r2SCAN meta-GGA run on InNi6Sb (#25) finished: reflectance at 450 nm = 44 %, reflectance at 550 nm = 55 %, reflectance at 633 nm = 60 %, reflectance at 650 nm = 60 %
r2SCAN meta-GGA run on Os2Ti5 (#166) finished: reflectance at 450 nm = 57 %, reflectance at 550 nm = 55 %, reflectance at 633 nm = 51 %, reflectance at 650 nm = 49 %
r2SCAN meta-GGA run on AsMg5Pd6 (#65) finished: reflectance at 450 nm = 47 %, reflectance at 550 nm = 56 %, reflectance at 633 nm = 62 %, reflectance at 650 nm = 64 %
r2SCAN meta-GGA run on YCoC (P4/mmm) finished: reflectance at 450 nm = 46 %, reflectance at 550 nm = 45 %, reflectance at 633 nm = 48 %, reflectance at 650 nm = 49 %
r2SCAN meta-GGA run on Al6Ga12Pd (#148) finished: reflectance at 450 nm = 77 %, reflectance at 550 nm = 79 %, reflectance at 633 nm = 79 %, reflectance at 650 nm = 79 %
r2SCAN meta-GGA run on Rh5Zr3 (#65) finished: reflectance at 450 nm = 51 %, reflectance at 550 nm = 51 %, reflectance at 633 nm = 54 %, reflectance at 650 nm = 54 %
r2SCAN meta-GGA run on In2Ir2PtSnY3 (#38) finished: reflectance at 450 nm = 51 %, reflectance at 550 nm = 47 %, reflectance at 633 nm = 45 %, reflectance at 650 nm = 47 %
r2SCAN meta-GGA run on Cu4La3Sn4 (#71) finished: reflectance at 450 nm = 51 %, reflectance at 550 nm = 50 %, reflectance at 633 nm = 50 %, reflectance at 650 nm = 49 %
r2SCAN meta-GGA run on Cr5CuS8 (#216) finished: reflectance at 450 nm = 34 %, reflectance at 550 nm = 32 %, reflectance at 633 nm = 31 %, reflectance at 650 nm = 30 %
r2SCAN+rVV10 run on Ca3Cl12Tl5 (#189) finished: reflectance at 450 nm = 10 %, reflectance at 550 nm = 8 %, reflectance at 633 nm = 7 %, reflectance at 650 nm = 8 %
r2SCAN meta-GGA run on Al2MgPd5 (#55) finished: reflectance at 450 nm = 56 %, reflectance at 550 nm = 65 %, reflectance at 633 nm = 67 %, reflectance at 650 nm = 67 %
r2SCAN meta-GGA run on AsPSn2 (#38) finished: reflectance at 450 nm = 65 %, reflectance at 550 nm = 57 %, reflectance at 633 nm = 53 %, reflectance at 650 nm = 52 %
r2SCAN meta-GGA run on Ca3Au3Zn8 (Immm) finished: reflectance at 450 nm = 63 %, reflectance at 550 nm = 66 %, reflectance at 633 nm = 70 %, reflectance at 650 nm = 70 %
r2SCAN meta-GGA run on Al3CuPd12 (#123) finished: reflectance at 450 nm = 58 %, reflectance at 550 nm = 63 %, reflectance at 633 nm = 64 %, reflectance at 650 nm = 63 %
r2SCAN meta-GGA run on AlAuTa2 (#47) finished: reflectance at 450 nm = 52 %, reflectance at 550 nm = 50 %, reflectance at 633 nm = 54 %, reflectance at 650 nm = 54 %
r2SCAN meta-GGA run on Ba4Pt3Cu (Pmm2) finished: reflectance at 450 nm = 41 %, reflectance at 550 nm = 42 %, reflectance at 633 nm = 39 %, reflectance at 650 nm = 38 %